{"compound": "amorphous InGaZnO4 (cooled at 270 K/ps)", "system": "Zn atom (bonded to 4 O at 1.92 to 2.19 Å), defect-free, quenched sample 3", "method": "HSE06 on r²SCAN geometries", "remark": "such values missed their lab check; a learned potential made the glass", "C_Q (e²qQ/h) of ⁶⁷Zn [MHz]": 29.1}